At the DFT (r2SCAN) level, HfTi2 (space group P6/mmm) shows a bulk modulus of 105 GPa.
At the r2SCAN+rVV10 level, ZnAl2Si (space group P4/mmm) shows a bulk modulus of 89 GPa.
At the DFT (r2SCAN) level, GdNpTe<sub>4</sub> (space group P4mm) shows a volume of 30.2 Å³/atom.
According to DFT (r2SCAN), ScInS<sub>3</sub> (space group Fddd) has a bulk modulus of 57 GPa.
According to DFT (r2SCAN), Cu<sub>3</sub>ScSe<sub>3</sub> (space group R-3) has a magnetic moment of 0.00 μB/atom.
At the DFT (r2SCAN) level, the (21-30) facet of Cu<sub>5</sub>Si (space group P-62m) shows a surface energy of 1.46 J/m2.
According to DFT (r2SCAN), Zr<sub>3</sub>NbC<sub>4</sub> (space group Pm-3m) (spin-orbit: if heavy) has a phonon-limited resistivity at 300 K along the best direction in r2SCAN, with any correction for spin-orbit coupling of 23.29 μΩ cm, a ratio of the highest to the lowest resistivity by direction in r2SCAN, with any correction for spin-orbit coupling of 1.00, a phonon-limited resistivity at 77 K by Ziman's formula in r2SCAN, with any correction for spin-orbit coupling of 2.20 μΩ cm, a rise of the phonon-limited resistivity with temperature at 300 K in r2SCAN, with any correction for spin-orbit coupling of 0.447 % per K, a Drude lifetime of the electrons at 300 K of 8.8 fs and a plasma energy in r2SCAN of 4.88 eV.
At the r2SCAN0 level, B8 BaO shows a volume of 20.3 Å³/atom.
At the DFT (r2SCAN) level, NaBaNb2O6 (space group P4/mmm) shows a spin polarisation of the current, negative for the minority spin of 0.00 %, a lowest plasma frequency of any direction of 3.69 eV, a highest plasma frequency of any direction of 3.80 eV, a resistivity times mean free path of 21.7 10⁻¹⁶ Ω m², a resistivity times mean free path, along the best axis of 20.6 10⁻¹⁶ Ω m² and a resistivity times mean free path, along the worst axis of 22.2 10⁻¹⁶ Ω m².
Experiment gives NbC (Fm-3m) a formation enthalpy of -138.1 kJ/mol (cubic, 298 K). According to DFT (r2SCAN), cubic NbC has a formation energy of -0.64 eV/atom.
According to Boltzmann transport with scattering in proportion to the density of states (r2SCAN's bands fitted to HSE06's, with spin-orbit coupling), BaCu2GeS4 (space group P3121) (temperature: 900, bands: hse06, doping: 19) has a Seebeck coefficient with 10¹⁹ electrons per cm³ at 900 K, with scattering in proportion to the density of states of -369 μV/K and a Seebeck coefficient with 10¹⁹ holes per cm³ at 900 K, with scattering in proportion to the density of states of 412 μV/K.
At the r2SCAN+D4, with independent particles level, Bi<sub>8</sub>S<sub>3</sub> (space group R-3m) shows a film's extinction coefficient k at 193 nm of 1.46 and a film's refractive index n at 193 nm of 0.80.